We ran transition-state theory on r2SCAN+rVV10 on the reaction (O)2SiHCl* + H2O → (O)2SiH(OH)* + HCl (co-reactant's ligand exchange; following O-H* + SiHCl3 → O-SiHCl2* + HCl and then O-H* + O-SiHCl2* → (O)2SiHCl* + HCl; the grafted Si is bonded to two O of the surface) on amorphous SiO2 with a surface OH density of 4.1 nm⁻² (periodic cell with a 1.45 nm² cross section) (remark: this method missed its lab check on barriers; one patch of a glass that a learned potential made; the saddle may be that of another motion) and found that its lg(r/s⁻¹) per vacant site for reaction from the gas phase at 100 °C and 1 Torr is -3.1, its lg(r/s⁻¹) per vacant site for reaction from the gas phase at 200 °C and 1 Torr is -2.3, its lg(r/s⁻¹) per vacant site for reaction from the gas phase at 300 °C and 1 Torr is -1.7, its lg(r/s⁻¹) per vacant site for reaction from the gas phase at 400 °C and 1 Torr is -1.3, its base-10 log of the elementary-step rate constant, in s⁻¹, from the adsorbed initial state at 100 °C is -0.3 and its base-10 log of the elementary-step rate constant, in s⁻¹, from the adsorbed initial state at 200 °C is 1.9.
When an In atom (neighbours O at 1.99, 2.03, 2.07 and 2.16 Å; nearest metal Zn at 3.16 Å; 2.38 Å from the defect) at an O vacancy (charge +2; the missing O was bonded to 3 In and 1 Ga; nearest metals In at 2.4 Å, In at 2.5 Å, Ga at 2.6 Å, In at 2.8 Å and Zn at 3.4 Å) in amorphous In-Ga-Zn oxide (In:Ga:Zn = 5:1:6) is calculated with LAK ΔSCF on r2SCAN geometries (remark: not checked against measurements; a learned potential made the glass; without the cell's charged background, about 0.2 eV higher per unit of positive charge), the In 3d core-level shift (CLS) from the mean In binding energy in the pristine film is 0.05 eV.
We ran binary-encounter-Bethe (BEB) theory on Hartree-Fock orbitals with an ωB97M-V threshold on gaseous InBr2I (name: dibromoiodoindium) (remark: this method missed its lab check) and found that its peak electron-impact total ionization cross section (TICS) is 16.0 Å².
We ran DFT-HSE06 on an O vacancy with 2 N in place of 2 O beside it near the interface of amorphous Al2O3 on amorphous InGa3Zn2O8 (at a depth of 0.3 Å in amorphous InGa3Zn2O8 from interface 1) (remark: one site in one model; a metastable level; involves a charge at which two N have bonded as N2 or its anion; includes a wider rearrangement of the stack; this method missed its lab check) and found that its thermodynamic charge-state transition energy (+5/+4) measured from the valence band top of amorphous InGa3Zn2O8 is 2.27 eV.
We ran RPBE//rev-vdW-DF2 on the reaction Ru(cymene)(chd)* → Ru(cymene)* + chd* on Ru(10-15) precovered with 5.9 CO per nm² (1.69 nm² cell, chd: 1,3-cyclohexadiene, cymene: p-cymene) and found that its ETS(covered) − ETS(clean), both relative to the gas phase is 3.50 eV.
When an O atom (bonded to 2 In and 1 Ga; 3.05 Å from the defect) at an O vacancy holding two H (charge +2; as one H on metal and a hydroxyl; the missing O was bonded to 2 In and 2 Ga; nearest metals Ga at 1.9 Å, In at 2.2 Å, In at 2.3 Å, Ga at 3.3 Å and Ga at 3.5 Å) in a-InGaO (In:Ga = 2:1) is calculated with HSE06 on r2SCAN geometries (remark: such values missed their lab check; a learned potential made the glass), the electric quadrupole coupling constant C_Q of the O-17 nucleus is -4.44 MHz.
We ran harmonic transition-state theory on r2SCAN+rVV10//rev-vdW-DF2 on the reaction Ti(N(CH3)2)2Cl2* → Ti(CH3NCH2)(N(CH3)2)Cl2* + H* on Si-terminated C54-TiSi2(111) precovered with 17.6 Ti per nm² (simulation cell of 1.36 nm² in the surface plane) (remark: the same calculation in rev-vdW-DF2 missed its lab check on clean surfaces' barriers; may be too fast, as any rise to the separated fragments isn't counted) and found that its log10 of the reactive uptake coefficient per gas-surface collision at T = 300 °C is 0.0.
When Li on Zn's site next to Li on Zn's site in wurtzite ZnO (P63mc) (charge -1, spin 1/2, about C1 symmetry, nucleus: O with 2 Zn at 1.98 to 1.99 Å and 1 Li at 2.04 Å, with the most spin) is calculated with r2SCAN on HSE06 geometries, the ¹⁷O quadrupole coupling constant is -9.40 MHz and the net unpaired spin inside the atomic Voronoi polyhedron is 0.620 electrons.
We ran DFT-HSE06 on Sb on Sn's site next to Zn on Sn's site in rutile SnO2 (P42/mnm) (charge 0, spin 1/2, about Cs symmetry, nucleus: Sn with 6 O at 2.02 to 2.10 Å, 4.8 Å from the atom with the most spin, mean of 2 alike) and found that its net unpaired spin inside the atomic Voronoi polyhedron is 0.000 electrons.
When sphalerite-structure AlN:(Ga,Gd) with 4.17 at.% Ga and 4.17 at.% Gd relative to all cations (σ = 0, single SQS configuration, Al44Ga2Gd2N48) is calculated with DFT-r2SCAN (remark: not checked against measurements), the relative energy (wurtzite phase = 0) is 49.5 meV per formula unit.
We ran rev-vdW-DF2 on Ta(CH3)3Cl2 adsorbed on Cl-precovered (7.2 nm⁻²) Al-terminated Al3Ta(110) (simulation cell of 1.4 nm² in the surface plane) (remark: the surface itself rearranges; the layer rearranges into a lower form than its reference; the layer has a lower arrangement that the search missed; may include a further rebuilding of the surface) and found that its shortest interfacial Cl–Al bond, adsorbate Cl to surface Al is 2.54 Å, its max. Ta-C bond length (adsorbate) is 2.14 Å and its max. Ta-Cl bond length (adsorbate) is 2.44 Å.
When the reaction AsH3(g) → AsH2* + H* (dissociative adsorption; AsH2 goes to the In atom and H to the Sb atom) at two bonded surface atoms (bare In and bare Sb) on clean InSb(110) (1.80 nm² cell) is calculated with r2SCAN+rVV10, the q_Bader of the reacting Sb atom at the TS is -0.29 e, the q_Bader of the reacting In atom at the TS is 0.58 e, the q_Bader of the reacting As atom at the TS is 0.33 e and the q_Bader of the reacting H atom at the TS is -0.20 e.
When the Pt(111)/wz-AlN(0001)/Pt(111) heterostructure under short-circuit conditions (8 cation planes thick, fcc Pt strained to fit the film, abrupt single-domain model, with 1/3 N added for each outermost cation at its top interface, polarized away from the top interface) is calculated with r2SCAN+rVV10 (remark: not checked against measurements; an electrode reconstructed; an electrode reconstructed in the reference capacitor), the ΔΦBn (top interface, vs. stoichiometric interface) is -0.88 eV.
When an MFM capacitor at V = 0 (film: Pca21 Hf0.5Zr0.5O2 (001), both electrodes: Mo (110)) (8 cation planes thick, ordered alloy, bcc Mo strained to fit the film, abrupt single-domain model, polarization counted from cubic fluorite, with Ta in place of the metal of the electrode's first plane at its top interface, at the bottom electrode) is calculated with TASK on r2SCAN+rVV10 geometries (remark: the same calculation in r2SCAN+rVV10 missed its lab check; includes any change in the interface's bonding), the n-type SBH difference between polarization states (away from minus toward the electrode) is 0.07 eV.
We ran rev-vdW-DF2 on an ordered monolayer of the amine C8H19N (R-NH2 → RNH2*, R = octyl) on pristine (111) facet of Al (areal density 3.63 nm⁻², 1-molecule supercell) (remark: this kind of calculation missed its lab check) and found that its coating thickness t (highest atom of the surface before coating to highest atom of the monolayer, H ignored) is 8.8 Å.
When a Zn atom (bonded to 3 O at 1.95 to 2.10 Å and 2 F at 2.07 to 2.17 Å; bonded to the added F; 1.1 Å into the amorphous InGaZn4O7 from the interface) at an O vacancy with added 2 F (charge 0; 1.3 Å into the amorphous InGaZn4O7 from the interface) in a stack of a-HfO2/a-InGaZn4O7 stack is calculated with r2SCAN ΔSCF on HSE06 geometries (remark: atoms' shifts narrowly missed their lab check; one small model of the interface), the Zn 2p binding energy shift relative to the average inside the defect-free amorphous InGaZn4O7 is 0.31 eV.
When the Nb(CH2)(CH3)2Cl2 + H2 abstraction channel of the gas-phase H + Nb(CH3)3Cl2 reaction is calculated with PBE0-D3(BJ)//ωB97X-D3(BJ) (remark: the same calculation in ωB97M-V missed its lab check on transition metals' reaction enthalpies; a species has a lower, rearranged form), the enthalpy change of the reaction at 298 K is -24.2 kJ/mol.
We ran r2SCAN on r2SCAN+rVV10 geometries on a surface Rh atom (bonded to 9 Rh, and to N of the adsorbate; 0.1 Å above the adsorbate-free surface's top heavy atom; one of 2 alike) beside the adsorbed product of the step NMe2* → MeN=CH2* + H* (earlier: NMe2 is adsorbed alone) on bare Rh(111) (coverage 1.01 per nm²) (remark: the product may have lower forms) and found that its net Bader charge of the rhodium atom in the ground state is 0.12 e and its Rh Bader charge (core-hole state, incl. hole charge) is 0.00 e.
When an ordered monolayer of the alkene C10H20 (Si-H* + R-CH=CH2 → Si-CH2CH2R*, R = octyl) on H-passivated Si(110) surface with one H per top-layer Si (areal density 3.19 nm⁻², 2-molecule supercell) is calculated with BEEF-vdW on rev-vdW-DF2 geometries (remark: not checked against measurements), the energy change per molecule on reaction of the gas with the uncoated surface (negative if energy is released) is -1.61 eV.
We ran PBE0-D3(BJ)//ωB97X-D3(BJ) on an intermediate complex in the ligand exchange IrHF5 + AlH3 → IrH2F4 + AlH2F in the gas phase (quartet, whose only reacting bonds are the old Ir-F and the new Al-F) (remark: not checked against measurements; strong spin-orbit coupling is left out) and found that its H − H(separated reactants) at 298 K is -267.6 kJ/mol.
When an Al atom (in AlCl2; bonded to 2 Cl, and to 2 Ge of the surface) of the adsorbed product of the step AlCl3 → AlCl2* + Cl* on bare Ge(100), with buckled dimers (p(2×2)) (coverage 0.78 per nm²) is calculated with HSE06 ΔSCF on r2SCAN+rVV10 geometries (remark: not checked against measurements; the product may have lower forms), the Al 2p3/2 CLS relative to Al coordinated to 3 Cl in an isolated AlCl3 molecule is -4.36 eV.
We ran PBE0-D3(BJ)//ωB97X-D3(BJ) on the gas-phase reaction TiBr4 + CH3CH2OH → Ti(CH3CH2O)Br3 + HBr (remark: the same calculation in ωB97M-V missed its lab check on activation energies) and found that its enthalpy barrier at 298 K with respect to the free reactants on the singlet potential energy surface is 9.3 kJ/mol.
We ran r2SCAN+rVV10 on the band of the Ga-O stretch of OH bonded to Ga and Mo (one mode per cell) at the reacting site after the step O-H* + MoO2Cl2 → O-MoO2Cl* + HCl on amorphous InGaZnO4 with 6.9 OH/nm² (lateral cell size 1.2 nm²) (remark: not checked against measurements; one small patch, and a learned potential made the glass; the product may have lower forms) and found that its integrated IR absorption intensity per cell, polarised along the surface normal is 16 km/mol.
We ran LAK on r2SCAN geometries on an In atom (bonded to 5 O at 2.02 to 2.19 Å) in a-InZnO (In:Zn = 2:1) (undefected host, quenched structure no. 6) (remark: such values missed their lab check, which had only other elements; a learned potential made the glass; the sign means little, as η is near 1) and found that its ¹¹⁵In NQCC (C_Q) is 187 MHz.
We ran HISS on O-site N in hafnium zirconate (Pc) (O site, 2 Hf + 2 Zr neighbours at a mean 2.19 Å, net moment 0 μB at charge +5 and 1 μB at charge +4, metastable form at charge +5) (remark: it has rearranged away from the named sites; one charge is never the lowest (negative U); an unsure charge correction; a lower structure may be missing; such values missed their lab check) and found that its structural relaxation energy of the q = +5 state from the atomic positions of the q = +4 state is 1.47 eV, its Huang-Rhys parameter for charge state +5, from the relaxed geometry of charge state +4 is 39, its effective phonon energy ħΩ in charge state +5, along the +5/+4 configuration coordinate is 33 meV, its structural relaxation energy of the q = +4 state from the atomic positions of the q = +5 state is 1.61 eV, its Huang-Rhys parameter for charge state +4, from the relaxed geometry of charge state +5 is 40 and its effective phonon energy ħΩ in charge state +4, along the +5/+4 configuration coordinate is 36 meV.
When an added F atom (bonded to 1 Si at 1.65 Å and 1 Ti at 2.21 Å with an angle of 128°; 2.0 Å into the amorphous SiO2 from the electrode's outer plane) at F on O's site (2.0 Å into the amorphous SiO2 from the electrode's outer plane) in a stack of TiN(001)–amorphous SiO2–TiN(001) junction with O added at an areal density of 1.7 nm⁻² is calculated with PBEsol ΔSCF on r2SCAN geometries (remark: atoms' shifts narrowly missed their lab check; one small model of the interface; the oxide's binding energies are probably too high), the F 1s core-electron binding energy (CEBE) from the Fermi level, with one-line calibration to experiment is 686.98 eV.
We ran r2SCAN+rVV10 on Ga-substituted wurtzite ZnO (cation-site fraction 12.5%) with compensating cation vacancies (cation-site fraction 6.25%) (σ = 0, single SQS configuration, Zn39Ga6O48) (remark: this method missed its lab check) and found that its in-plane optical dielectric constant (perpendicular to c) is 4.12 and its ion-clamped dielectric constant parallel to c is 4.18.
We ran r2SCAN+rVV10 on SiH3(NiPr2) adsorbate on the clean (111) surface of palladium (undissociated, 0.95 molecules/nm²) (remark: at best metastable, as a reacted form is lower in r2SCAN+rVV10) and found that its substrate deformation energy E_def,sub is 0.00 eV, its molecular deformation energy on adsorption is 0.03 eV, its E_int between the deformed adsorbate and surface is -1.16 eV and its nonlocal dispersion contribution to the adsorption energy is -0.66 eV.
We ran DFT (LDA) on scandium-doped ZrO2 in the polar Pca2_1 phase, Sc on 12.5% of cation sites with compensating V_O on 3.12% of O sites (one Zr28Sc4O62 quasi-random supercell as a single-domain (001) film, equibiaxial strain of 0%, Voigt axes set with 1 on the long axis and 3 on the polarization vector counted from the fluorite structure) (remark: not checked against measurements; the polar phase is strongly distorted) and found that its second-order elastic constant C44 is 59 GPa, its second-order elastic constant C55 is 53 GPa and its second-order elastic constant C66 is 83 GPa.
We ran r2SCAN-D4//ωB97X-D3(BJ) on the gas-phase dissociative ionization e⁻ + Hf(NMe2)2(OMe) → Hf(NMe2)(OMe) + NMe2⁺ (rearranged) + 2 e⁻ (remark: not checked against measurements) and found that its 0 K thermochemical limit for the reaction is 9.97 eV.
We ran rev-vdW-DF2 on one hydrogen atom incorporated in delta-phase Ni2Si at the nickel lattice site 0.7 Å below the (100) surface terminated by nickel (b<a<c, H to one side of the vacancy, vacancy creation included) (remark: this method missed its lab check on pure metals) and found that its segregation energy E_seg with respect to the same type of site at a depth of 3.8 Å (negative if this site is favoured) is -1.13 eV.
When the recoil ejection of I from the surface of initially clean Cu(111) surface with I at a coverage of 1.5 × 10¹⁴ cm⁻² (individual trajectory of iodine recoiling perpendicularly outward from the very top of the slab, initial kinetic energy 3.231 eV, 3 I–Cu bonds to the surface, 0 K, 0.66 nm² cell) is calculated with r2SCAN molecular dynamics, the change in potential energy ΔU at t = 24.49 fs is 0.50 eV, the change in potential energy ΔU at t = 53.04 fs is 1.28 eV, the change in potential energy ΔU at t = 87.46 fs is 1.98 eV, the change in potential energy ΔU at t = 123.33 fs is 2.39 eV and the change in potential energy ΔU at t = 177.14 fs is 2.62 eV.